DFT results

* interstitial carbon impurity at the 31° asymmetrical (-5 -3 4)/(-3 2 1) boundary in CuAl2 (θ phase), number 86 of 95 candidate sites, most stable first, ranked by a machine-learned force field, solute areal density 0.91 nm⁻²: DFT (r2SCAN) shortest C–Al interatomic distance 1.97 Å, C solute Voronoi volume 9.0 Å^3
* L1_2 Al3Sc(111)/C/L1_2 Al3Sc(111) junction with 11.5 C atoms/nm², bottom-to-top order, close-packed directions parallel, both leads aligned: DFT (r2SCAN) (remark: an idealized interface) shortest C–Al interatomic distance 1.94 Å, shortest C–Sc interatomic distance 2.20 Å